DFT results

Within DFT (r2SCAN), a Ga atom (neighbours O at 1.86, 1.87, 1.89, 2.07 and 2.21 Å; nearest metal Ga at 2.72 Å; 3.47 Å from the defect) at interstitial H (charge +1; as a hydroxyl; nearest metals Ga at 2.3 Å, Ga at 2.6 Å, Ga at 2.6 Å, Ga at 2.7 Å and Ga at 2.9 Å) in amorphous In-Ga oxide (In:Ga = 1:5) (remark: such values missed their lab check; a learned potential made the glass) is found to have a quadrupole coupling C_Q of ⁷¹Ga of 24.7 MHz and a field-gradient asymmetry η of 0.75.
W_Ga in zinc-blende GaP in F-43m was studied in hybrid DFT (HSE06) (remark: spin-orbit coupling matters here, and is left out; less sure for a partly filled d or f shell), where its transition level above valence band (+1/0) equals 1.03 eV, its transition level below conduction band (+1/0) equals 1.23 eV, its transition level above valence band (0/-1) equals 1.52 eV and its transition level below conduction band (0/-1) equals 0.74 eV.
Within HSE06 ΔSCF, an O atom (bonded to 1 Ga at 1.84 Å and 2 In at 2.04 to 2.15 Å; 0.6 Å into the amorphous InGaZnO4 from the interface) in a stack of amorphous InGaZnO4 with an amorphous SiO2 overlayer (model #2) (remark: atoms' shifts narrowly missed their lab check; one small model of the interface) is found to have a core-level O 1s binding-energy shift (relative to the mean line inside the amorphous InGaZnO4) of 0.06 eV.
Si-terminated ZrSi2(021) with one Zr atom 1.1 Å below the surface replaced by Ru (axes c < a < b) was studied in rev-vdW-DF2, where its height of Ru above the clean surface's top atoms equals -1.52 Å, its displacement of Ru from the lattice site equals 0.51 Å, its distance from Ru to the nearest Si equals 2.41 Å, its Bader charge of Ru equals -0.65 e and its largest displacement of a host atom equals 0.58 Å.
the gas-phase electron-impact dissociative ionization e + MnOBr → MnBr⁺ + O + 2e was studied in B2GP-PLYP-D3(BJ)//ωB97X-D3(BJ) (remark: not checked against measurements), where its thermochemical threshold energy at 0 K equals 11.50 eV.
A Zr atom (in C8H25N4Zr; bonded to 4 N, and to 2 O of the surface) of reacted Zr(NMe2)4 (turned into C8H25N4Zr (with H from the slab, on Hf and O)) on a-HfO2 functionalized with OH at 6.7 groups/nm² (coverage 0.84 per nm²) was studied in r²SCAN on r²SCAN+rVV10 geometries (remark: one small patch, and a learned potential made the glass; other products may be lower), where its Bader charge of Zr (ground state) equals 2.52 e, its Bader charge of Zr (with the core hole, counting its charge) equals 2.44 e and its adsorbate's gain of Bader electrons with the core hole (which overstates the charge transfer) equals 0.26.
Within HISS, Cl-decorated O vacancy near the interface of amorphous HfO2 on amorphous InGaZn4O7 (0.6 Å into the amorphous InGaZn4O7 from interface 1) (remark: one site in one model; shallow levels aren't counted) is found to have a stable charge across the gap of amorphous InGaZn4O7 of 1 e.
the reaction Ru(acac)3* + H* → Ru(acac)2* + Hacac* on Ru(10-15) (Hacac: acetylacetone (enol), acac: acetylacetonate) was studied in optB88-vdW//rev-vdW-DF2 (remark: the same calculation in rev-vdW-DF2 missed its lab check; a lower path, on which other bonds change too, may exist; the barrier may be far too high, as the path may not begin at the reactant's lowest pose; only an estimate, as no saddle converged), where its activation barrier from the separately adsorbed reactants equals 2.05 eV.
Within ωB97M-V//ωB97X-D3(BJ), the gas-phase electron-impact dissociative ionization e + ZrBr3 → ZrBr2⁺ + Br + 2e (remark: not checked against measurements) is found to have a thermochemical threshold energy at 0 K of 11.63 eV.
the reaction MoH2(cyclo[C(CH2CH2)CHCHCHCH])(EtCp)* → MoH2(EtCp)* + cyclo[C(CH2CH2)CHCHCHCH]* on Mo(110) was studied in rev-vdW-DF2 (remark: this method missed its lab check), where its activation barrier from the adsorbed reactant equals 0.31 eV.
the gas-phase dissociative electron attachment e⁻ + HiPr-amd → CH3CHNHC(CH3)NCH(CH3)2⁻ + CH3 (parent molecule: N,N'-diisopropylacetamidine) was studied in B2GP-PLYP-D3(BJ)//ωB97X-D3(BJ) (remark: not checked against measurements), where its thermochemical threshold energy at 0 K equals 3.25 eV.
The reaction Ta-O + HF → Ta-F + H-O of one molecule with one Ta-O bond in Ta2O5 in the amorphous state (at one 2.07 Å bond picked as typical, with the attacked Ta bonded to 6 O, and the leaving O to 3 Ta at angles of 106° and 106° to the bond) was studied in rev-vdW-DF2 on r²SCAN+rVV10 geometries (remark: not checked against measurements; a learned potential made the glass; the search is unsure in glasses with a metal), where its energy of the molecule beside the bond before it reacts (relative to the free gas and the empty glass) equals -0.10 eV.
An O atom (bonded to 1 In, 1 Ga and 1 Zn; 2.85 Å from the defect) at an O vacancy holding one H (charge +1; as H on metal; the missing O was bonded to 3 In and 1 Ga; nearest metals In at 2.1 Å, In at 2.2 Å, Ga at 2.3 Å, In at 2.3 Å and Ga at 3.3 Å) in InGaZnO4 in the amorphous state was studied in LAK on r²SCAN geometries (remark: such values missed their lab check; a learned potential made the glass), where its quadrupole coupling C_Q of ¹⁷O equals 5.40 MHz.
Within r²SCAN + Boltzmann transport with a constant mean free path, ZrTe3 in P21/m (r2SCAN structure, axes b < a < c) (remark: this method missed its lab check; without dispersion, so weakly bound layers or chains may lie too far apart; so anisotropic that a polycrystal's value can lie far from the mean; numerically unsure, as it hardly conducts in one direction) is found to have an apparent carrier density from the size of the mean Hall coefficient at 295 K of 0.270 ×10²² cm⁻³.
Within rev-vdW-DF2//r²SCAN+rVV10, the etch step (*O)SiF3 + HCl(g) → *OH + SiClF3(g) (HCl breaking the last Si-O back bond; once the site has reacted with 2 HF) on α-cristobalite SiO2(101) with 4.9 single silanols per nm² (1.63 nm² cell) (remark: not checked against measurements) is found to have an adsorption energy before reaction (negative if bound) of -0.46 eV, a reaction energy (from the separated reactants to the separated products) of 0.36 eV, a reaction energy (from the separated reactants to the separated products, at the best site found) of 0.29 eV, a reaction energy (from the separated reactants to the adsorbed products, before desorption) of 0.11 eV and a desorption energy of the gaseous product of 0.26 eV.
Within r²SCAN-D4//ωB97X-D3(BJ), gaseous CoOI2 (name: diiodooxocobalt) (remark: not checked against measurements; a ground state's spin is unsure; an electronic state is unsure) is found to have an adiabatic ionization energy (the cation is rearranged) of 8.84 eV and an adiabatic electron affinity of 4.46 eV.
Within r²SCAN + Boltzmann transport with a constant mean free path, Lu6MoSb2 in P-62m (r2SCAN structure) (remark: this method missed its lab check; without dispersion, so weakly bound layers or chains may lie too far apart; a component's sign depends on the scattering that is assumed; the bands' parts of the mean Hall coefficient nearly cancel, so unequal scattering could change even its sign; so anisotropic that a polycrystal's value can lie far from the mean) is found to have an ordinary weak-field Hall coefficient at 295 K (negative if electron-like) (field along a) of -59.7 ×10⁻¹⁰ m³/C, an ordinary weak-field Hall coefficient at 295 K (negative if electron-like) (field along c) of 34.2 ×10⁻¹⁰ m³/C and an ordinary weak-field Hall coefficient at 295 K (negative if electron-like) (averaged over directions) of -28.4 ×10⁻¹⁰ m³/C.
Within HSE06 on r²SCAN geometries, a Ga atom (neighbours O at 1.79, 1.81, 1.87 and 2.11 Å; nearest metal Ga at 3.13 Å; 3.92 Å from the defect) at an O vacancy (charge +2; the missing O was bonded to 3 Ga; nearest metals Ga at 1.9 Å, Ga at 1.9 Å, Ga at 2.4 Å, Zn at 2.7 Å and Zn at 3.1 Å) in amorphous mixed oxide of indium, gallium and zinc in the atomic proportions 1:3:2 (remark: such values missed their lab check; a learned potential made the glass; the sign means little, as η is near 1) is found to have a quadrupole coupling C_Q of ⁷¹Ga of 26.0 MHz and a field-gradient asymmetry η of 0.97.
F on O's site next to a vacancy of O in HfSiO4 in I41/amd (charge +1, C1 symmetry, atom: the defect's F, with 1 Si and 2 Hf as neighbours) was studied in PBEsol at r²SCAN's lattice, where its single-atom (Einstein) wavenumber (stiffest axis, with all other atoms held) equals 446 cm-1.
Within RPBE//r²SCAN+rVV10, the etch step (*Si)3Si• + CH3F(g) → (*Si)3SiF + CH3(g) (the dangling bond taking F from CH3F) on Si(111) terminated with one F per outermost Si atom (1.15 nm² cell) (remark: r2SCAN+rVV10 missed its lab check on barriers; its electronic state is in doubt; semilocal DFT tends to lower or remove radicals' barriers) is found to have an activation barrier (from the adsorbed state) of 0.60 eV, a transition-state energy (relative to the separated reactants) of 0.67 eV, a reverse barrier (from the adsorbed products) of 1.26 eV and an overall barrier (largest rise from any state to a later one, desorption included) of 0.67 eV.
a polar Pca2_1 HfO2(001) slab between the Zr faces of two ZrN(111) electrodes shorted together (8 cation planes thick, rock-salt ZrN strained to fit the film, abrupt single-domain model, polarization counted from cubic fluorite) was studied in r²SCAN+rVV10 (remark: not checked against measurements), where its lower principal strain of the electrode to fit the film (positive if tensile) equals -6.9 % and its higher principal strain of the electrode to fit the film (positive if tensile) equals 3.2 %.
the oxidation by aqueous H2O2 of the Si–Si bond in silicon modeled as a SiH2F–SiH3 cluster (3 further explicit waters, etchant at 1 mol/L, multistep oxidation) was studied in ωB97M-V/SMD//B3LYP-D4 (remark: this method missed its lab check; the change with temperature is unreliable), where its Gibbs energy barrier at 80 °C (largest rise from the reactants or any minimum reached first) equals 102.6 kJ/mol.
Within r²SCAN+rVV10, (Zn, Ti)-codoped AlN in the rocksalt structure (12.5% and 12.5% of cation sites, respectively) (stress-free, one quasi-random Al36Zn6Ti6N48 cell) (remark: the same calculation in HSE06 missed its lab check) is found to have a calculated band gap (counting any defect levels) of 1.06 eV.
Within ωB97M-V/SMD//B3LYP-D4, the first transition state in the aqueous cleavage of the Si-H bond of Si(AsH2)(SiH3)(OH)-H (a cluster model of silicon with arsenic) by water (3 further explicit waters, in pure water, associative path; at this point: Si-O forms and 2 H transfers) is found to have a Si-H Wiberg bond order (bond to the leaving group) of 0.76, an intrinsic atomic orbital charge on the central Si of 0.92 e, an intrinsic atomic orbital charge on the leaving H of -0.29 e and a Si-O Wiberg bond order (forming bond) of 0.47.
Within hybrid DFT (HSE06), an O vacancy holding one H in amorphous In-Ga-Zn oxide (In:Ga:Zn = 1:1:4) (mean over 3 sites with 1 In + 3 Zn around the site) (remark: a learned potential made the glass; not checked against measurements; the RPA puts such levels lower in energy; some of its traps are shallow in r2SCAN, and may ionise in a larger cell) is found to have a transition level below conduction band (+1/-1) of -0.70 eV and a transition level below conduction band (+1/-1, after any downhill hop at each charge) of -0.81 eV.
Within binary-encounter-Bethe (BEB) theory on Hartree-Fock orbitals with an ωB97M-V threshold, gaseous InH2I (name: dihydridoiodoindium) (remark: not checked against measurements) is found to have a peak total electron-impact ionization cross section of 10.2 Å² and an electron energy at the peak of the ionization cross section of 59 eV.
a (110) superlattice of perovskite SrTiO3 and LaAlO3 (1 and 1 cation planes in turn, stress-free, space group Pmma, pseudocubic axes a ≤ b) was studied in PBEsol on r²SCAN+rVV10 geometries (remark: not checked against measurements), where its mean Born effective charge of O along a equals -2.69 e, its mean Born effective charge of O along b equals -2.69 e and its mean Born effective charge of O along c equals -2.76 e.
A Zn atom (bonded to 4 O; 3.23 Å from the defect) at interstitial H (charge +1; as a hydroxyl; nearest metals In at 2.6 Å, In at 2.6 Å, Ga at 2.7 Å, In at 3.1 Å and Zn at 3.2 Å) in amorphous mixed oxide of indium, gallium and zinc in the atomic proportions 10:1:1 was studied in LAK on r²SCAN geometries (remark: such values missed their lab check; a learned potential made the glass; the sign means little, as η is near 1), where its quadrupole coupling C_Q of ⁶⁷Zn equals 17.2 MHz.
Within ωB97X-D3(BJ), the reactant complex of the gas-phase oxidative addition Rh(C2H4)Cp + HI → RhH(C2H4)CpI (singlet) is found to have a I-H distance (bond that the reaction breaks) of 1.62 Å, a I-H Mayer bond order (bond that the reaction breaks) of 0.94, a Rh-I distance (bond that the reaction forms) of 2.58 Å, a Rh-I Mayer bond order (bond that the reaction forms) of 0.58, a Rh-H distance (bond that the reaction forms) of 3.39 Å and a Rh-H Mayer bond order (bond that the reaction forms) of 0.00.
the Σ33 [1-10] symmetrical tilt boundary on the (118) plane in b.c.c. niobium was studied in DFT (r2SCAN) (remark: not checked against measurements), where its work of separation equals 4.13 J/m².
Within ωB97M-V//ωB97X-D3(BJ), gaseous AlCl(OEt) (name: chloro(ethoxo)aluminium) is found to have a Al 3s share of the orbital emptied by vertical ionization of 48 %, a Al 3p share of the orbital emptied by vertical ionization of 25 %, a Cl 3p share of the orbital emptied by vertical ionization of 14 %, a share of the orbital emptied by vertical ionization that lies outside the free atoms' occupied shells of 6 % and a root-mean-square radius of the orbital emptied by vertical ionization of 1.7 Å.
the gas-phase reaction e + ZnCl(OCH2CF3) → Zn(OCH2CF3) + Cl⁺ + 2e was studied in B2GP-PLYP-D3(BJ)//ωB97X-D3(BJ) (remark: not checked against measurements), where its thermochemical threshold energy at 0 K equals 17.26 eV.